Compound  Symmetry  System  Theory  Remark  Result
MnBr2  P63mc  sheet, 3 layers  LDA  -  electron affinity χ 4.92 eV
intermetallic Sc3RuPd2  P4/mmm, No. 123  -  r2SCAN+rVV10  -  near-Fermi-level density of states (DOS, window half-width ≈ 0.2 eV) 0.517 states/eV per atom
Ti3Zr3SiAs2 (10-10)  P-62m, No. 189  film thickness 6.0 Å  HSE06  -  E_vac − E_F 3.48 eV
Y8CGe3Te4  R-3m, No. 166  neutral vacant tellurium site (site 2 of 2), simulation box of 32 atoms  r2SCAN+rVV10  doubtful: the moment doesn't fit the electron count, so bands are partly filled on this k-mesh  net μ_spin per cell 0.977 Bohr magnetons; maximum local spin moment 0.030 Bohr magnetons
Ga2RaSiSe6  P1, No. 1  -  HSE06  -  cell parameter a 6.541 Å; lattice constant b 6.612 Å; lattice constant c 6.779 Å
intermetallic TaWAu (100)  P4/nmm, No. 129  film thickness 4.9 Å  PBEsol  -  near-Fermi-level density of states (DOS, window half-width ≈ 0.2 eV) 0.646 states/eV per atom
Nb2RuSi2  C2/m  neutral Ru vacancy, 30-atom cell, from the pure elements  AM05  doubtful: it includes the strain energy of another functional's geometry  formation energy E_f 3.37 eV
iron germanide Fe5Ge3  P6_3/mcm, No. 193  substitutional aluminum impurity at the germanium site, on 1 of 12 sublattice sites  PET-OMat-S (machine-learned potential)  -  ΔE_sub -0.32 eV
HgZnSe2  I-42d  (110) surface, 10.4 Å film  r²SCAN  -  computed minimum direct band gap 1.288 eV
magnesium platinum antimonide Mg2Pt9Sb  P4/mmm, No. 123  -  HSE06  -  near-Fermi-level density of states (DOS, window half-width ≈ 0.4 eV) 0.471 states/eV per atom
cesium scandium chloride Cs2ScCl5  P4/mmm, No. 123  substitutional hafnium impurity at the scandium site, on 1 of 4 sublattice sites  PBEsol  -  ΔE_sub 2.07 eV
CuPt3Pd3Co4Fe  Pm, No. 6  -  HSE06  doubtful: the cell isn't fully relaxed  near-Fermi-level density of states (DOS, window half-width ≈ 0.4 eV) 0.266 states/eV per atom; spin polarization near E_F -28.11 %; maximum local spin moment 3.675 Bohr magnetons
ordered Ta0.5Nb0.5W  Fm-3m, No. 225  -  PET-OMAD-S (machine-learned potential)  -  enthalpy of formation -0.04 eV atom⁻¹
ordered InSe0.5S0.5  P6_3mc, No. 186  two-dimensional (2D) nanosheet, layer count 1  r2SCAN+D3(BJ)-ATM+SOC  -  cleavage energy E_cl 0.22 J/m2
BaCaNi  P21/m  (010) surface, 6.2 Å film  PBEsol  -  surface energy σ 0.59 J/m2
CaY2Au2CuIn3  Amm2  (110) surface, 5.4 Å film  r²SCAN  -  surface energy σ 1.15 J/m2
Zn3Cd3S2Se4  Cm, No. 8  substitutional aluminum impurity at the zinc site (site 2 of 3), on 1 of 9 sublattice sites  BEEF-vdW  doubtful: it includes the strain energy of another functional's geometry  ΔE_sub 0.46 eV
scandium indium aluminum nitride Sc2InAl5N8  Pm, No. 6  neutral vacant nitrogen site (site 5 of 8), 32-atom supercell, referenced to the pure elements  vdW-DF3-opt1  doubtful: it includes the strain energy of another functional's geometry  formation energy E_f 2.63 eV
zirconium niobium nitride Zr3Nb4N7  Cm, No. 8  neutral vacant zirconium site (site 3 of 3), simulation box of 42 atoms  r²SCAN  -  near-Fermi-level density of states (DOS, window half-width ≈ 0.4 eV) 0.245 states/eV per atom
TiSbSe4  -  neutral vacant selenium site (next to 1 Sb and 2 Ti) in a sheet, simulation box of 36 atoms  HISS  -  near-Fermi-level density of states (DOS, window half-width ≈ 0.4 eV) 0.225 states/eV per atom
intermetallic MgMo4Ir5 (110)  P4/mmm, No. 123  film thickness 7.8 Å  HSE03  doubtful: it includes the strain energy of another functional's geometry  surface energy σ 3.10 J/m2
Hf5MoRu4  P4/mmm  -  r2SCAN+D3(BJ)-ATM  -  computed bandgap 0.00 eV
magnesium rhodium silicide MgRh2Si  Fm-3m, No. 225  (110)-oriented surface, film thickness 4.2 Å  PBEsol+DMFT  -  maximum dynamically screened moment of a d shell in the paramagnetic state 0.045 Bohr magnetons; largest unscreened (instantaneous) d-shell local moment 1.087 Bohr magnetons; quasiparticle mass renormalization 1.106
pseudo-hollandite Cr5TlS8  -  neutral vacant sulfur site (site 2 of 4), 28-atom supercell, referenced to the pure elements  PBEsol  not the ground state; doubtful: it relaxed to a cell whose proportions differ from the given one's by over 8%  formation energy E_f 3.11 eV
intermetallic Mn2Fe2Co  Fmmm, No. 69  -  MEAM (force field)  without LO-TO splitting  highest Γ-point phonon frequency 260 cm-1
intermetallic TaNbCrRu  -  (110)-cut slab, approximately 11 Å thick, with Mn on the outermost Cr sites  HSE06  -  E_vac − E_F 4.66 eV
K2Mg2AsBi  P4mm, No. 99  -  LDA  -  volume 28.5 Å³/atom
vanadium tungsten boride VW2B2  P4/mbm, No. 127  neutral vacant tungsten site, 30-atom supercell, referenced to the pure elements  PET-MAD-S 1.6 (machine-learned potential)  -  formation energy E_f 2.68 eV
intermetallic BaCu3In  I4mm, No. 107  -  r²SCAN  -  enthalpy of formation -0.05 eV atom⁻¹
sodium ferrite  Pc, No. 7  substitutional chlorine impurity at the oxygen site (site 2 of 2), on 1 of 16 sublattice sites  r²SCAN  -  net μ_spin per cell 1 Bohr magnetons; maximum local spin moment 3.683 Bohr magnetons
Ag2PdCoF6  P-1  (110) surface, 9.6 Å film  HSEsol  -  magnetization M 0.30 μ_B/atom
Pt3Cu4  R3  neutral Cu vacancy (site 1 of 2), 28-atom cell, Pt-rich  MACE-MPA-0 (machine-learned potential)  -  formation energy E_f 1.04 eV